Computed values

[DFT-PBEsol] Sn2AuCo3(10-10) in P-3m1, No. 164, 3.7-Å-thick slab: electron spin polarization in an energy window around E_F = -57.31 %, max. atomic spin moment m_s = 1.804 μB
[MS-B86bl] Ga3Co4Fe in P4/mmm, No. 123 (remark: doubtful): electron spin polarization in an energy window around E_F = 15.39 %
[DFT-PBEsol] SnNiRh2 in Fm-3m, No. 225, Pd replacing Rh, on 1 of 16 sublattice sites (remark: doubtful: the average over energy may be far from the value at the Fermi level itself, and can even change the other way): electron spin polarization in an energy window around E_F = -41.39 %
[v2-sregTM] VSb3Se8 in R-3m, No. 166, 2D form, 1 layer thick (remark: doubtful): electron spin polarization in an energy window around E_F = 15.72 %